Simulation summary

ZrS (space group P4/nmm), (100) surface, 16.1 Å film
functional: r2SCAN+SOC
D(E) averaged from about 0.2 eV below to about 0.2 eV above E<sub>F</sub>: 0.500 states/eV per atom